Calculated properties

compound	symmetry	system	theory	result
orthorhombic BiInTe (bismuth indium telluride)	Pnma	-	the study of doping limits (r2SCAN, against HSE06's band edges)	n-type doping limit below the conduction-band bottom -0.12 eV; p-type doping limit above the valence-band top -0.13 eV
monoclinic Sr3In2UO9 (strontium indium uranium oxide)	P21/c	(010) facet	r2SCAN	surface energy 1.19 J/m²